DFT results

NpOs₂Si₂ (I4/mmm, #139), (100) face, 4.1 Å thick film by DFT (LDA) (remark: doubtful: it includes the strain energy of another functional's geometry) → surface energy σ 2.45 J/m2
Sc₂Rh₃Ga (P3̄m1, #164), (101̄0) face, 11.4 Å thick film by vdW-DF2 (remark: doubtful: it includes the strain energy of another functional's geometry) → surface energy σ 1.50 J/m2
La₂NiTiO₆ (R3̄, #148), (112̄0) face, 8.3 Å thick film by DFT-HSE06 (remark: not the ground state) → surface energy σ 1.04 J/m2
MgVO₃ (Cmcm, #63), (110) face, 4.7 Å thick film by DFT-PBEsol → surface energy σ 1.19 J/m2
Ti₅In₄Al (P4/mmm, #123), (101) face, 5.8 Å thick film by HSEsol (remark: doubtful: it includes the strain energy of another functional's geometry) → surface energy σ 1.93 J/m2
TaRh (P4/mmm), (101) surface, 9.1 Å film by DFT-PBEsol (remark: doubtful: the cells may differ in a second way, such as a distortion that only some of them made, so their differences needn't come from the stated change) → surface energy σ 2.62 J/m2
Cu₇Al₆ (R3̄m, #166), (101̄1) face, 8.3 Å thick film by PET-OMat-S (machine-learned potential) → surface energy σ 1.19 J/m2
Ti₄TaFe₅ (P4/mmm, #123), (110) face, 8.3 Å thick film by SevenNet-0 (machine-learned potential) → surface energy σ 1.97 J/m2
beta-PtO₂ (Pnnm, #58), (110) face, 9.5 Å thick film by DFT-HSE06 (remark: doubtful: it includes the strain energy of another functional's geometry) → surface energy σ 1.75 J/m2
BaAl2Si2 (I4/mmm), (101) surface, 4.0 Å film by SOGGA → surface energy σ 1.13 J/m2
CeRuSi₃ (I4mm, #107), (100) face, 4.1 Å thick film by DFT-PBEsol → surface energy σ 1.65 J/m2
Mg₂IrZn₂ (C2/c, #15), (110) face, 8.5 Å thick film by DFT-HSE06 (remark: doubtful: it includes the strain energy of another functional's geometry) → surface energy σ 1.03 J/m2
Mg2GeO4 (Pbam), (010) surface, 13.5 Å film by DFT (LDA) (remark: doubtful: it includes the strain energy of another functional's geometry) → surface energy σ 1.73 J/m2
LaIr2Al3 (Cmcm), (110) surface, 6.2 Å film by DFT-r2SCAN → surface energy σ 1.62 J/m2
Zr₄NS (I4₁md, #109), (100) face, 7.9 Å thick film by DFT (LDA) (remark: doubtful: it includes the strain energy of another functional's geometry) → surface energy σ 1.82 J/m2
CrIr₂Pd (R3̄m, #166), (112̄0) face, 13.4 Å thick film by DFT-HSE06 (remark: doubtful: it includes the strain energy of another functional's geometry) → surface energy σ 2.52 J/m2
LaScTiIr₂ (I4̄m2, #119), (100) face, 4.3 Å thick film by DFT-r2SCAN → surface energy σ 1.34 J/m2
Au3Ag5 (I-4m2), (100) surface, 4.1 Å film by EAM (force field) → surface energy σ 1.02 J/m2
CaNi₂O₅ (Pmmn, #59), (100) face, 8.9 Å thick film by DFT-r2SCAN → surface energy σ 0.84 J/m2
VSn₂ (P6₄22, #181), (0001) face, 9.7 Å thick film by DFT-r2SCAN (remark: doubtful) → surface energy σ 0.63 J/m2
β-Nb₂C (P3̄1m, #162), (101̄0) face, 6.2 Å thick film by DFT-PBEsol → surface energy σ 3.28 J/m2
double perovskite Ca₂ScOsO₆, (010) face, 8.4 Å thick film by HISS (remark: not the ground state; doubtful: it includes the strain energy of another functional's geometry) → surface energy σ 1.68 J/m2
Ru₆Pt (R3̄m, #166), (112̄0) face, 6.7 Å thick film by DFT-HSE06 (remark: doubtful: it includes the strain energy of another functional's geometry) → surface energy σ 2.86 J/m2
BaNiRuGe₂ (I4̄m2, #119), (100) face, 4.0 Å thick film by r²SCAN+rVV10 → surface energy σ 1.41 J/m2
CaPt₆B₂ (P6/mmm, #191), (101̄1) face, 3.6 Å thick film by DFT-PBEsol → surface energy σ 1.84 J/m2
VCo₃Ni₃ (P6₃/m, #176), (0001) face, 10.0 Å thick film by DFT-PBEsol (remark: doubtful) → surface energy σ 2.62 J/m2
Fe₃CoNi₃ (R3m, #160), (112̄0) face, 6.2 Å thick film by DFT-r2SCAN → surface energy σ 2.31 J/m2
LaYBi (I4/mmm), (100) surface, 8.9 Å film by DFT-HSE06 (remark: doubtful: it includes the strain energy of another functional's geometry) → surface energy σ 0.85 J/m2
NdY₃S₆ (P2₁/m, #11), (100) face, 10.3 Å thick film by MACE-MPA-0+D3(BJ) (machine-learned potential) → surface energy σ 1.14 J/m2
PdAu (Pmma), (100) surface, 7.0 Å film by optB88-vdW (remark: doubtful: it includes the strain energy of another functional's geometry) → surface energy σ 1.28 J/m2
Y₆AlSb₂ (P6̄2m, #189), (101̄0) face, 21.2 Å thick film by DFT-r2SCAN → surface energy σ 0.88 J/m2
MoSi2-type OsAl₂, (110) face, 8.9 Å thick film by SevenNet-0 (machine-learned potential) → surface energy σ 1.75 J/m2